Calculated properties

compound	space group	case	functional	remark	result
Nb	No. 229	S interstitial at the 1/2⟨111⟩ edge dislocation, 1/2⟨111⟩(110) slip system, dislocation line along ⟨112⟩, one defect every 8.0 Å along the dislocation	RPBE on PBEsol geometries	the same calculation in r2SCAN missed its lab check in other metals	dislocation binding energy Eb (Eb > 0 means attraction) 1.19 eV
α-cristobalite SiO₂(101) with single silanols (one OH per surface Si) at 4.9 per nm²	-	reaction O-Ni(iPr-amd)* + N2H4 → O-Ni(NHNH2)* + HiPr-amd (co-reactant's ligand exchange; following O-H* + Ni(iPr-amd)2 → O-Ni(iPr-amd)* + HiPr-amd; the grafted Ni is bonded to one O and one OH of the surface; iPr-amd = N,N'-diisopropylacetamidinato), surface cell area 1.63 nm²	HSE06-D3(BJ)//r2SCAN+rVV10	not checked against measurements; the reference surface isn't in its lowest form; the reference surface relaxed to a lower form; the surface rearranged as it relaxed	precursor-state adsorption energy before reaction (negative = bound) -0.98 eV; reaction energy with both reactants and products at infinite separation 1.59 eV; ΔE_rxn from the separated reactants to the separated products, at the most favourable site found 0.82 eV; reaction energy to the adsorbed product state, referenced to the separated reactants, before desorption -0.13 eV; product desorption energy 1.71 eV
tetragonal (P42/nmc) HfO2 with Y on 6.25% of the cation sites and Ta on 6.25% of the cation sites	-	clamped to the polar phase's (001) plane at -2% biaxial strain, in its own lowest orientation, one quasi-random Hf28Y2Ta2O64 cell	HSE06 on r2SCAN+rVV10 geometries	the same calculation in r2SCAN+rVV10 missed its lab check; the tetragonal cell is distorted, and is tetragonal only on average	energy difference from the polar Pca2_1 film, E − E_film(Pca2_1) 25.3 meV per formula unit
Al₂O₃ film on the As-terminated In₀.₅Ga₀.₅As(001) substrate	-	added O atom (bonded to 1 Ga at 1.82 Å and 1 In at 2.03 Å with an angle of 132°; 1.6 Å into the In0.5Ga0.5As from the interface) at an As dangling bond (backed by one As, one Ga and one In) with O in place of the As (charge -2; 1.6 Å into the In0.5Ga0.5As from the interface) in a stack	hybrid DFT (HSE06)	one small model of the interface; the alloy is an ordered stand-in; includes a wider rearrangement of the stack	IAO partial charge on O in the ground state -0.84 e
reaction Ru(C6H6)(chd)* + O* → Ru(chd)* + cyclo[CH(O)CHCHCHCHCH]* on Ru(0001) precovered with 5.0 O per nm²	-	1.59 nm² cell, chd: 1,3-cyclohexadiene	harmonic transition-state theory on optB88-vdW//rev-vdW-DF2	the same calculation in rev-vdW-DF2 missed its lab check on clean surfaces' barriers; only an estimate, as no saddle converged; may be too fast, as any rise to the separated fragments isn't counted	log10 of the forward rate constant in site⁻¹ s⁻¹ at 200 °C and unit coverages 0.7; log10 of the forward rate constant in site⁻¹ s⁻¹ at 300 °C and unit coverages 2.7; log10 of the forward rate constant in site⁻¹ s⁻¹ at 400 °C and unit coverages 4.1
amorphous In-Zn-O with In:Zn = 1:5	-	Zn atom (bonded to 4 O; 3.95 Å from the defect) at an O vacancy holding one H (charge +1; as H on metal; the missing O was bonded to 1 In and 3 Zn; nearest metals In at 2.0 Å, Zn at 2.1 Å, Zn at 2.3 Å, Zn at 3.1 Å and Zn at 3.2 Å)	HSE06 on r2SCAN geometries	such values missed their lab check; a learned potential made the glass	zinc-67 quadrupolar coupling C_Q 21.5 MHz
diamond-cubic Ge	No. 227	C interstitial defect (Cᵢ), at the measured lattice, charge +1, spin 1/2, about C2v symmetry, nucleus: Ge with 4 Ge at 2.43 to 2.45 Å, 5.54 Å from the atom with the most spin, mean of 4 alike	DD-PBE0 on HSE06 geometries	the isotropic part lacks core polarization	a_iso(⁷³Ge) -3.63 MHz; ⁷³Ge dipolar hyperfine constant T (A∥ = a_iso + 2T) -0.64 MHz
CuCl(110)	-	reaction Cu* + Cl* + NMe3(g) → Cu vacancy + CuCl(NMe3)(g) at a top Cu atom (originally bonded to 3 Cl), surface unit cell of 1.60 nm²	r2SCAN+rVV10	not checked against measurements; the whole slab distorted, so it may not be the real surface	net reaction energy per atom removed 0.87 eV
AlAs (F-43m) with Se on 6.25% of the As sites (1.4×10²¹ cm⁻³)	-	periodic array of neutral dopants, at the undoped r2SCAN lattice, site symmetry -43m	DFT (r2SCAN)	not checked against measurements	average Se nearest-neighbor distance 2.555 angstrom; Se offset from the regular lattice position 0.00 angstrom; mean undoped-host bond length at the substitution site 2.459 angstrom
amorphous In-Zn-O with In:Zn = 5:1	-	O atom (bonded to 2 In and 2 Zn; to 1 In and 2 Zn without the defect; 3.96 Å from the defect) at an O vacancy holding one H (charge +1; as H on metal; the missing O was bonded to 4 In; nearest metals In at 2.0 Å, In at 2.3 Å, In at 2.5 Å, In at 2.9 Å and Zn at 3.4 Å)	LAK on r2SCAN geometries	such values missed their lab check; a learned potential made the glass	electric quadrupole coupling constant C_Q of the O-17 nucleus -1.24 MHz
protolysis reaction RuF₅(g) + (CH₃)₃CNH₂(g) → Ru((CH₃)₃CNH)F₄(g) + HF(g)	-	-	PW6B95-D3(BJ)//ωB97X-D3(BJ)	the same calculation in ωB97M-V missed its lab check on activation energies	enthalpy of activation at 298 K relative to the separated reactants on the quartet path -98.6 kJ mol⁻¹
interstitial Sn in amorphous Ta₂O₅	-	charge q = +2, average of all cells	DFT (r2SCAN)	not checked against measurements; a learned potential made the glass	barrier for 10 Å migration out of its deepest site 2.80 eV
zincblende InP	No. 216	H-Sn pair (Hᵢ–Sn(In)), charge state 0, C_3v symmetry	DFT (r2SCAN)	-	H-P bond distance at the defect in the 64-site cell with one k-point 1.440 angstrom; total spin moment m_spin 0 μB
regular Si atom (as a self-trapping site) near the interface of SiO2 on the polar faces of 4H-SiC (model 3)	-	2.6 Å from the Si-face 4H-SiC (0001) interface (interface 1) into the amorphous SiO₂, bonded to 4 O	HISS	one site in one model; shallow levels aren't counted	charge state of lowest formation energy for EF from Ev to Ec of 4H-SiC 0.00 e
V₂N	No. 162	Rh interstitial defect (Rhᵢ)	optB86b-vdW on r2SCAN geometries	not checked against measurements	dissolution energy of Rh, referenced to bulk Rh 4.29 eV
H₃PO₄-assisted hydrolysis of the Si–O bond in the SiO₂ cluster model Si(OSiH₃)F₂-OSiH₃ in aqueous solution	-	3 additional explicit water molecules, 1 M etchant, associative mechanism	PBE0-D3(BJ)/SMD//B3LYP-D4	this method missed its lab check	ΔG(TS4) vs. separated reactants (Si–O cleavage, 25 °C) 55.8 kJ mol⁻¹